## an extra Ni atom in amorphous Ta2O5, charge +1, Fermi level at mid-gap, mean over cells' lowest sites
DD-PBE0 on r²SCAN geometries results
remark: not checked against measurements; a learned potential made the glass
solution energy (against a free Ni atom): -3.89 eV

## CoSi (space group P213), He at a vacancy trap on the Si sublattice, He coordinated by 7 Co and 6 Si, vacancy formation energy included, He referenced to He gas and removed Si to elemental Si
RPBE on rescaled r²SCAN geometries results
remark: not checked against measurements
solution energy (without zero-point energy): 4.58 eV
solution energy (with zero-point energy from r2SCAN): 4.68 eV

## an extra Y atom in amorphous SiOₓ with x = 1.5, charge 0, mean over cells' lowest sites
HSE06 on r²SCAN geometries results
remark: not checked against measurements; the glass is a bond-switching model
solution energy (against a free Y atom): -3.28 eV

## Ta4N5 (space group I4/m), interstitial Be
RPBE on r²SCAN geometries results
remark: not checked against measurements
solution energy (against bulk Be): 0.98 eV

## Ta2AlC (space group P63/mmc), interstitial Mg
r²SCAN results
remark: not checked against measurements; it pushes an atom of Al off its site
solution energy (against bulk Mg): 2.99 eV

## amorphous GeSe2 network, one CO2 molecule, deepest energy well in a single cell, centered 1.73 Å from the closest atom of the undisturbed matrix, with a closest contact of 3.04 Å between O and Se
PBE0-D3(BJ) on r²SCAN+rVV10 geometries results
remark: not checked against measurements; a learned potential made the glass; counted from a lower form of the glass
solution energy (from the free gas, negative if bound): -0.42 eV

## MoN (space group Pnma), Sn(i)
optB86b-vdW on r²SCAN geometries results
remark: not checked against measurements; the perfect host can distort, which makes this less sure; it pushes an atom of Mo off its site
solution energy (against bulk Sn): 10.90 eV

## TaB2 (space group P6/mmm), Pt(B)
r²SCAN results
remark: not checked against measurements; the ideal crystal is unstable in this method
solution energy (against bulk Pt and bulk B): 1.75 eV

## NbSi2 (space group P6222), Al(Si), Δμ_i ≤ 0 and vacancy E_f ≥ 0 as the only bounds on the rich limits, no limits from other compounds
r²SCAN results
remark: not checked against measurements
solution energy (Nb-rich, Al from bulk Al): -0.64 eV
solution energy (Si-rich, Al from bulk Al): 0.16 eV

## NbB2 (space group P6/mmm), Zr on Nb's site
optB86b-vdW on r²SCAN geometries results
remark: not checked against measurements
solution energy (against bulk Zr and bulk Nb): -0.91 eV

## an extra In atom in amorphous Zr2Al2O7, charge 0, mean over cells' lowest sites
PBEsol on r²SCAN geometries results
remark: not checked against measurements; a learned potential made the glass; charge or spin leaves the guest in some cells
solution energy (against bulk In): 2.42 eV
solution energy (against a free In atom): -0.30 eV

## additional tantalum atom in the amorphous Al2O3 matrix, q = 0, average of the lowest-energy sites of the cells
PBEsol on r²SCAN geometries results
remark: not checked against measurements; a learned potential made the glass; this method may prefer other sites
solution energy (against bulk Ta): 4.25 eV
solution energy (against a free Ta atom): -4.68 eV

## Ta5N6 (space group P63/mcm), Rh(N)
PBEsol on r²SCAN geometries results
remark: not checked against measurements
solution energy (against bulk Rh and N2): 3.74 eV

## Ti3SiC2 (space group P63/mmc), Sc on Si's site
PBEsol on r²SCAN geometries results
remark: not checked against measurements
solution energy (against bulk Sc and bulk Si): 1.65 eV

## NbC (space group Fm-3m), Cd(i)
r²SCAN results
remark: not checked against measurements; it pushes an atom of C off its site
solution energy (against bulk Cd): 10.24 eV

## additional phosphorus atom in the amorphous Ti35Al15N50 matrix, inserted into the largest voids, then relaxed, average over sites
PBEsol on r²SCAN geometries results
remark: not checked against measurements; a learned potential made the glass
solution energy (against bulk P): -0.06 eV